First-principles data

compound	symmetry	functional	remark	result
hexagonal Ni₂GaGe	P6₃/mmc	SCAN	doubtful: it includes the strain energy of another functional's geometry	E_f -0.27 eV per atom
CaCuSi3	I4mm	optB86b-vdW	-	mean density of states in a window of roughly ±0.2 eV centred on EF 0.207 states/eV per atom
tetragonal V₈Pt	I4/mmm	MACE-MPA-0 (machine-learned potential)	-	E_f -0.18 eV per atom
monoclinic W₂MoC₃	Cm	PET-OMat-S (machine-learned potential)	-	lowest Γ-point phonon frequency excluding acoustic modes (imaginary reported as negative) 180.8 cm⁻¹